| Compound | Case | Method | Remark | ¹¹⁵In isotropic hyperfine constant [MHz] | Axial component of the ¹¹⁵In hyperfine tensor, (A∥ − a_iso)/2 [MHz] |
|---|---|---|---|---|---|
| InP | complex of an interstitial H atom and a B-on-In substitution (H_i–B_In), charge 0, spin 1/2, about C3v symmetry, nucleus: In with 4 P at 2.55 to 2.58 Å, 6.67 Å from the atom with the most spin, mean of 3 alike | r2SCAN on HSE06 geometries | this charge is never the stable one; the isotropic part lacks core polarization; in a test radical the isotropic part was over 25% off the all-electron value | 73.9 | 4.28 |